Computed values

With DFT-PBEsol, we obtain for a self-supporting film (orientation (0001), thickness 1.19 nm) of cobalt metal (#194) (6-atomic-layer slab, ordered H adsorption on the top side at a coverage of 9.6 × 10¹⁴ atoms/cm², conduction along [1-100] at 300 K) (remark: not checked against measurements) a ballistic conductance per unit width G/W of 17.0 G₀/nm, a Sharvin conductance per unit area of 1.11 ×10¹⁵ S/m², a ballistic conductance per unit area relative to bulk of 1.02, a conductivity ratio σ/σ_bulk assuming equal, constant relaxation times of 0.956 and a relative contribution of the majority spin channel to the total ballistic conductance of 44 %.
With DFT-r2SCAN, we obtain for a free-standing 1.37 nm thick (112) film of Al3Ti (I4/mmm) (D022 structure, 6 atomic layers, 300 K, current along [1-10]) (remark: not checked against measurements; magnetic here, unlike the bulk, perhaps spuriously; functionals differ widely on its moments) a ballistic Landauer conductance per unit width at μ − EF = -0.2 eV of 6.47 G₀/nm, a ballistic Landauer conductance per unit width at μ − EF = -0.1 eV of 5.89 G₀/nm, a ballistic Landauer conductance per unit width at μ − EF = +0.1 eV of 4.90 G₀/nm and a ballistic Landauer conductance per unit width at μ − EF = +0.2 eV of 5.13 G₀/nm.
With RPBE on rescaled r²SCAN geometries, we obtain for a self-supporting film (orientation (110), thickness 0.21 nm) of platinum dialuminide (#225) (1 monolayer, 300 K, transport along [1-10]) (remark: not checked against measurements) a ballistic conductance per unit width G/W of 3.27 G₀/nm, a Sharvin conductance per unit area of 1.20 ×10¹⁵ S/m², a ballistic conductance per unit area relative to bulk of 1.39 and a conductivity ratio σ/σ_bulk assuming equal, constant relaxation times of 1.28.
Calculations on a free-standing 1.19 nm thick (111) film of Au (Fm-3m) (5 atomic layers, with 6.8 Cl atoms/nm² adsorbed in an ordered layer on the top face, 300 K, current along [10-1]) with PBEsol on rescaled r²SCAN geometries (remark: not checked against measurements; the adsorbed atoms are so close that they probably repel and overlap) yield a ballistic Landauer conductance per unit width at μ − EF = -0.2 eV of 10.1 G₀/nm, a ballistic Landauer conductance per unit width at μ − EF = -0.1 eV of 10.5 G₀/nm, a ballistic Landauer conductance per unit width at μ − EF = +0.1 eV of 10.2 G₀/nm and a ballistic Landauer conductance per unit width at μ − EF = +0.2 eV of 9.96 G₀/nm.